Within optB88-vdW//rev-vdW-DF2, SiH2Cl(ads) on CoSi2(110) with Co/Si termination (remark: the same calculation in rev-vdW-DF2 missed its lab check) is found to have a formation energy relative to SiH4(g), HCl(g) and H2(g) of -1.81 eV.
An In atom (neighbours O at 2.14, 2.15, 2.15, 2.15, 2.18 and 2.46 Å; nearest metal In at 3.23 Å; 3.75 Å from the defect) at interstitial H (charge 0; as H on metal; nearest metals Zn at 1.7 Å, In at 2.7 Å, In at 2.9 Å, Zn at 2.9 Å and In at 3.5 Å) in amorphous phase of In-Ga-Zn-O with 5:1:3 cation stoichiometry was studied in HSE06 on r2SCAN geometries (remark: a learned potential made the glass; the structure isn't a minimum in HSE06; this form is never the stable one in HSE06), where its integrated s spin density within the atom's PAW sphere equals -0.001 electrons, its on-site p spin magnetisation within the PAW radius equals -0.001 electrons and its d-projected spin population within the atomic PAW sphere equals 0.001 electrons.